First-principles data

## gaseous VCl3(SH), name: trichloro(sulfanyl)vanadium
ωB97M-V//ωB97X-D3(BJ) results
remark: not checked against measurements; unsure, as CCSD(T) disagrees
ionization energy without geometry relaxation: 9.46 eV
ionization energy (adiabatic): 9.26 eV
vertical electron affinity EA_v: 3.38 eV
electron affinity E(optimized neutral) − E(optimized anion): 3.93 eV
anion VDE: 4.32 eV

## Cl at the Σ13 (510)[001] symmetric tilt grain boundary in bcc Mo, substituting for Mo 1.4 Å from the boundary plane, one solute atom per 0.76 nm²
r2SCAN results
remark: this method missed its lab check
solute binding energy relative to a substitutional site in bulk Mo, negative if bound: -1.92 eV

## Σ3 (112) symmetric tilt grain boundary about the [1-10] axis in CsCl-type RuAl, with Mg substituting for Ru, segregant areal density 1.15 nm^-2
RPBE results
remark: not checked against measurements
segregation energy at the most favorable site relative to the corresponding bulk RuAl site, negative if segregating: -0.43 eV

## amorphous indium gallium zinc oxide with an atomic ratio of In:Ga:Zn = 5:1:3, In atom (with a share of the trapped electrons; neighbours O at 2.12, 2.14 and 2.30 Å; nearest metal Ga at 2.71 Å; 2.6 Å from the defect) at an O vacancy holding one H (charge -1; as H on metal; the missing O was bonded to 1 Ga and 2 Zn; nearest metals Zn at 2.0 Å, Zn at 2.0 Å, Ga at 2.1 Å, In at 2.6 Å and Ga at 3.3 Å)
HSE06 ΔSCF on r²SCAN geometries results
remark: not checked against measurements; a learned potential made the glass; metals trap two of the electrons, and in HSE06 such forms are almost never as stable as charge +1; without the cell's charged background, about 0.2 eV higher per unit of positive charge
In 3d binding energy relative to the average for indium in the defect-free film: -0.13 eV

## dimerized Si(100)-(2×1) with one terminal Si-F bond per dimer atom, etch step (*Si)CF3 → *SiF + CF2(g) (CF2 leaving; once the site has reacted with 2 F2; C in place of the reacting Si atom), simulation cell of 1.18 nm²
r²SCAN+rVV10 results
remark: its k-points omit Γ, so the gap may be too wide; may include the relief of strain in an etched pit; other bonds change too
highest occupied orbital energy ε_HOMO of the slab relative to E_vac (post-step, any volatile product removed): -6.84 eV
lowest unoccupied energy level of the slab relative to vacuum after the reaction step and removal of any gaseous product: -5.28 eV

## (21-30) 180° domain wall in wurtzite GaN, IDB* with kinks 2.5 u.c. apart, migration step = shift of the existing kinks, +3% biaxial strain ⊥ c
r²SCAN+rVV10 results
remark: this method missed its lab check
expansion normal to the domain wall: 6 pm

## Sb diffusion along the Σ5(310)[001] STGB in fcc Cu
PBEsol results
remark: the same calculation in r2SCAN missed its lab check
diffusion activation energy along [001], including any defect formation: 1.41 eV
diffusion activation energy along [1-30], including any defect formation: 1.50 eV

## amorphous SiO2 surface bearing 4.1 OH groups per nm², tricarbonyl(trimethylenemethane)ruthenium adsorbed on a full inhibitor layer of 1,2,4-triazole (bound by triazole + OH* → C2H2N3* + H2O; 3.4 per nm²), less one molecule per cell,, A = 1.45 nm² per cell
r²SCAN+rVV10 results
remark: one patch of a glass that a learned potential made; the slab has a lower form
shortest carbon–hydrogen distance, from the molecule to an inhibitor: 2.51 angstrom
precursor Ru height above the top non-hydrogen atom of the undisturbed layer: 0.8 angstrom
net molecular charge in the adsorbed state (Bader partitioning): 0.00 e

## fluorinated α-Al2O3(0001), with 15.3 F per nm², ligand transfer F* + SiCl4 → Cl* + SiFCl3, which hands Cl to a top Al atom (originally bonded to 3 O and 3 F; already with 1 Cl in place of as many F), 1.37 nm² cell
RPBE//r²SCAN+rVV10 results
remark: r2SCAN+rVV10 missed its lab check on barriers; a higher saddle may lie on the way; a surface atom is also pulled from its site
E(TS) − E(adsorbed state): 1.73 eV
ETS relative to the separated reactants: 1.92 eV
reverse reaction barrier with the products still adsorbed: 0.89 eV
Ea,overall (largest rise from any state to a later one, incl. desorption): 1.92 eV

## reaction RhO(Cp)* → RhO* + (Cp)* on Rh(111)
RPBE//rev-vdW-DF2 results
remark: DFT didn't follow the whole path
transition-state energy relative to the adsorbed reactant: 1.14 eV

## lanthanum-doped Hf0.5Zr0.5O2 in the polar Pca2_1 phase, La on 12.5% of cation sites with compensating V_O on 3.12% of O sites, (001) film, +2% biaxial strain, one Hf14Zr14La4O62 SQS
r²SCAN+rVV10 results
remark: the polar phase is strongly distorted
effective number of nearest neighbors of O: 3.1
d_mean(O), bond length: 2.153 angstrom

## dissociative electron capture by gaseous WHCl3 to give WHCl2 + Cl⁻
CCSD(T)//ωB97X-D3(BJ) results
remark: not checked against measurements
0 K thermochemical threshold energy: 0.70 eV

## InGaZnO4 (amorphous, low density, 5.53 g/cm³), O atom (bonded to 2 In and 1 Ga; 3.86 Å from the defect) at interstitial H (charge -1; as H on metal; nearest metals Zn at 1.6 Å, In at 2.0 Å, Zn at 3.2 Å, Zn at 3.3 Å and In at 3.7 Å)
r2SCAN results
remark: not checked against measurements; a learned potential made the glass; usually not the lowest form at this charge; without the cell's charged background, about 0.2 eV higher per unit of positive charge; with the core hole its sign may differ
initial-state O 1s core-level shift (CLS) from the mean O binding energy in the defect-free film: -0.16 eV
ΔEB(O 1s, initial state) with respect to the same site in the defect-free cell: -0.09 eV

## V2Nb4Si5 (Ibam), after r2SCAN structural relaxation, unit cell with c < a < b
PBEsol results
product of bulk resistivity and electron mean free path for current along a, with constant mean free path: 18.9 ×10⁻¹⁶ Ω m²
ρλ along the b axis at constant λ: 28.2 ×10⁻¹⁶ Ω m²
ρλ along the c axis at constant λ: 15.9 ×10⁻¹⁶ Ω m²
ρ×λ figure of merit (constant mean free path, from the isotropic average of the conductivity tensor): 19.9 ×10⁻¹⁶ Ω m²

## SiH2Br2 on a tetragonal MoSi2(110) surface terminated by both Mo and Si atoms
optB88-vdW//rev-vdW-DF2 results
remark: the same calculation in rev-vdW-DF2 missed its lab check on binding energies; a pose with a barely broken bond is lower; some starts fell apart, so it may be short-lived
harmonic ΔG_ads at 200 °C, 10 Pa: -0.71 eV
harmonic ΔG_ads at 300 °C, 10 Pa: -0.45 eV
harmonic ΔG_ads at 400 °C, 10 Pa: -0.19 eV

## amorphous Ga-Zn oxide (Ga:Zn = 5:1), O atom (bonded to 3 Ga; to 2 Ga without the defect; 3.06 Å from the defect) at an O vacancy holding one H (charge -1; as H on metal; the missing O was bonded to 3 Ga; nearest metals Ga at 1.5 Å, Ga at 1.7 Å, Ga at 2.1 Å, Ga at 3.2 Å and Ga at 3.4 Å)
r2SCAN results
remark: such values missed their lab check; a learned potential made the glass; metals trap two of the electrons, and in HSE06 such forms are almost never as stable as charge +1
electric quadrupole coupling constant C_Q of the O-17 nucleus: 5.71 MHz
asymmetry ηQ of the quadrupole coupling tensor: 0.29

## (0001) surface of β-Si3N4 bearing 6.0 NH2 and 6.0 NH per square nanometer, band of the antisymmetric N-H stretch of NH2 bonded to Hf and Si (mixed with the N-H stretch of weakly hydrogen-bonded NH bonded to two Si; one mode per cell) at the reacting site after the step N-H* + Hf(NEtMe)4 → N-Hf(NEtMe)3* + HNEtMe, in-plane cell area of 1.5 nm²
r²SCAN+rVV10 results
remark: not checked against measurements; the product may have lower forms
IR intensity per cell with the field normal to the surface: 5.4 km/mol

## surface reaction Ta(NH)Cl3* → TaCl3* + NH* on the N termination of ε-phase TaN(10-11)
optB88-vdW//rev-vdW-DF2 results
remark: the same calculation in rev-vdW-DF2 missed its lab check; the saddle has no imaginary mode on a rigid slab; the barrier may be too low, as DFT didn't follow the whole path
transition-state energy relative to the adsorbed reactant: 0.66 eV

## attack by OH⁻(aq) on the SiON model cluster Si(NH2)(OH)2-OSiH3 with rupture of the Si–O bond, 3 added explicit waters, c(etchant) = 1 mol/L, along the associative path
PBE0-D3(BJ)/SMD//B3LYP-D4 results
remark: this method missed its lab check
Gibbs free energy barrier at 25 °C (largest rise from the reactants or any preceding minimum): 48.7 kJ mol⁻¹
log10 of the reaction rate per bond in 1/s from the Eyring equation at 25 °C with 1 M etchant: 4.3

## monoclinic gallia, vacancy-In pair (V_{Ga}–In_{Ga}), most stable geometry for each charge state
r2SCAN results
remark: the supercell may bias an open shell's anisotropy; not checked against measurements
lowest principal value of the defect elastic dipole, q = -2, Fermi energy at the valence-band maximum (expansion positive): -3.0 eV
middle eigenvalue of the elastic dipole tensor, charge state -2, EF at the valence band maximum (positive for lattice expansion): 13.0 eV
P_max(q = -2, EF = E_VBM), largest eigenvalue of the elastic dipole tensor (positive = expansion): 15.9 eV

## EtCOOH adsorbed on bare Ir(111), coverage 0.98 per nm², intact
r²SCAN+rVV10 results
remark: this method missed its lab check
adsorption energy (negative if bound): -1.06 eV

## a regular O atom near the interface of amorphous Al2O3 on amorphous InGaZnO4, 0.4 Å into the amorphous Al2O3 from interface 2, total charge +1, reaction: O-H → H on another O, sought towards the channel's middle
HISS results
remark: one path at one site in one model; not checked against measurements
ETS − EFS: 0.95 eV

## single Zr atom on freestanding 1T-PtSe2 monolayer with one Se vacancy in the top Se layer
RPBE on r²SCAN+rVV10 geometries results
remark: not checked against measurements; may not be converged; assumes that the spin changes freely; leaving the opening costs more
out-of-plane diffusion barrier across the sheet from the top side, from the landing site: 2.91 eV
out-of-plane diffusion barrier across the sheet from the bottom side, from the landing site: 0.14 eV

## amorphous indium gallium zinc oxide with an atomic ratio of In:Ga:Zn = 4:1:1, In atom (bonded to 6 O at 2.05 to 2.39 Å), defect-free, melt-quenched sample 4
r²SCAN with semicore states results
remark: such values missed their lab check, which had only other elements; a learned potential made the glass
C_Q(¹¹⁵In): -240 MHz

## gas-phase reaction ZrCl(NMe2)3 → Zr(NMe2)3 + Cl
ωB97M(2)//PBE0-D3(BJ) results
remark: not checked against measurements
bond strength as the dissociation enthalpy at T = 298 K: 528.4 kJ mol⁻¹

## an O vacancy with 2 N in place of 2 O beside it near the interface of amorphous SiO2 on amorphous InGaZnO4 (model 2), 0.5 Å into the amorphous InGaZnO4 from interface 2
HSE06 results
remark: one site in one model
net spin moment of the cell at charge 0: 0.00 μB

## interstitial H at the RuAl(110)/Ti(0001) coincidence interface, one solute atom per 1.26 nm², with Ti strained -2.2% and -4.2% to fit a 10:18 surface-cell match at 5.3° rotation
RPBE results
remark: the same calculation in r2SCAN missed its lab check; an idealized interface, with no sites tried inside the Ti; the conductor would break within itself first
Rice-Wang change in work of separation per solute atom, solute on the RuAl fracture surface (negative if embrittling): -0.28 eV

## a shorted capacitor of tetragonal (P4mm) PbZr0.5Ti0.5O3 (001) between IrO2-ended SrIrO3(001) electrodes, 17 cation planes thick, ending in PbO, ordered alloy, cubic perovskite SrIrO3 strained to fit the film, abrupt single-domain model
r²SCAN+rVV10 results
remark: not checked against measurements; sensitive to spin
electric displacement field at the center of the film: 74.4 μC/cm2

## gas-phase dissociative ionization e⁻ + B(NMe2) → B + NMe2⁺ + 2 e⁻
B2GP-PLYP-D3(BJ)//ωB97X-D3(BJ) results
remark: not checked against measurements; a ground state's spin is unsure; the ion is taken intact, though it has a lower isomer
0 K thermochemical threshold energy: 13.95 eV

## crystalline Nb2Cl10, C2/m phase, molecular solid, 3 formula units in each primitive cell
rev-vdW-DF2 results
remark: this method missed its lab check on differences between like compounds; melting and decomposition are ignored; this functional's sublimation energies depend on the pseudopotentials
decimal logarithm of the saturated vapour pressure in Pa at 0 °C: -0.7
decimal logarithm of the saturated vapour pressure in Pa at 25 °C: 0.6
decimal logarithm of the saturated vapour pressure in Pa at 50 °C: 1.7
decimal logarithm of the saturated vapour pressure in Pa at 100 °C: 3.4
sublimation temperature at 1 Torr vapor pressure: 335 K

## hydrolytic Ge–Ge scission of Ge(GeH3)(SiH3)(OH)-GeH3, a cluster model for SiGe, in water, 3 additional explicit water molecules, pure water, direct pathway without an adduct
ωB97M-V/SMD//B3LYP-D4 results
remark: this method missed its lab check; ωB97M-V's barriers for Ge and SiGe are far above those from measured etch rates
Gibbs free energy barrier at 25 °C (largest rise from the reactants or any preceding minimum): 144.9 kJ mol⁻¹
log10(k_Eyring/s⁻¹) per bond at 25 °C in pure water: -12.6

## missing O atom near the interface of Al2O3 on In0.5Ga0.5As(001) terminated by cations, 3.3 Å into the amorphous Al2O3 from interface 2, the lower cation-terminated (001) face of In0.5Ga0.5As against Al2O3, at a site bonded to 3 Al, Fermi level at the VBM of In0.5Ga0.5As, against O2 molecules
HSE06 results
remark: one site in one model; a nearby site is lower; a lower state of another sort isn't counted; a lower structure may be missing; not checked against measurements
E^f (q = +2): 4.32 eV